[r2SCAN meta-GGA] FePdAs6 (space group C2/m): density of states at the Fermi level = 0.014 per eV per atom
[r2SCAN meta-GGA] Pd-Cu compound Pd5Cu3 (space group Cmmm): density of states at the Fermi level = 0.88 per eV per atom
[r2SCAN meta-GGA] MnNiPd2 (space group P4/mmm): density of states at the Fermi level = 0.62 per eV per atom
[r2SCAN meta-GGA] palladium platinum silicide Pd2PtSi (space group Fmmm): density of states at the Fermi level = 0.19 per eV per atom
[r2SCAN meta-GGA] Ti-Zn compound Ti3Zn (space group I4/mmm): density of states at the Fermi level = 0.87 per eV per atom
[r2SCAN meta-GGA] Mn-Ni-Ir compound Mn2NiIr (space group I-4m2): density of states at the Fermi level = 0.52 per eV per atom
[r2SCAN meta-GGA] Sc2Hf2N3 (space group C2/m): density of states at the Fermi level = 0.33 per eV per atom
[r2SCAN meta-GGA] Sr-Ag-Zn-Al compound Sr2Ag4Zn3Al (space group P-4m2): density of states at the Fermi level = 0.43 per eV per atom